First-principles data

Q: What does r2SCAN give for Cu self-diffusion along the coincidence interface of Cu(111) with C-terminated 3C-SiC(-1-1-1) (13:9 surface unit cells, twist angle 13.9°, in-plane strain in SiC of -1.4% and -1.4%) (remark: this method missed its lab check; an idealized interface; may depend on the cell's width)?
A: The Em(Cu_i) along [-101], self-interstitial is 0.52 eV and the Em(Cu_i) along [1-21], self-interstitial is 0.52 eV.

Task: estimate the RPBE result for Cu self-diffusion along the Σ13 (510)[001] symmetric tilt grain boundary in fcc Cu (remark: the same calculation in r2SCAN missed its lab check; may depend on the cell's width).
Answer: Em(Cu_i) along [1-50], self-interstitial 1.46 eV

Task: estimate the PBEsol result for Cu self-diffusion along the coincidence interface of Cu(111) with Al-terminated α-Al2O3(0001) (13:4 surface unit cells, twist angle 13.9°, in-plane strain in Al2O3 of -4.2% and -4.2%) (remark: the same calculation in r2SCAN missed its lab check; an idealized interface; metastable, as the host can rebuild around the defect; the cell's two interfaces act on each other across the thin layer).
Answer: Em(Cu_i) along [-101], self-interstitial 0.69 eV and Em(Cu_i) along [1-21], self-interstitial 0.69 eV